Calculated properties

crystal & space group & case & theory & remark & result \\
\hline
TiTaC2 & I41/amd & O substituting for C, 1 in 16 & GGA-PBEsol & - & density of states within about 0.4 eV of the Fermi level 0.275 states/eV per atom \\
AlIrMn₂ & F4̄3m & neutral V_Mn center (next to 4 Ir and 4 Mn), 32-atom cell & GGA-PBEsol & doubtful: the cells may be in different spin or electronic states, so their differences needn't come from the stated change & density of states within about 0.4 eV of the Fermi level 0.750 states/eV per atom; spin polarisation near the Fermi level 20.35 %; net spin moment of the cell 23.25 μB; largest spin moment on one atom 2.807 μB \\
N₆VW₅ & P6̄m2 & C_N center (site 1 of 3), 1 in 24 & LDA+U & - & density of states within about 0.4 eV of the Fermi level 0.480 states/eV per atom \\
IrPtSn4 & P4/mmm & - & GGA-PBEsol & doubtful & density of states within about 0.4 eV of the Fermi level 0.297 states/eV per atom \\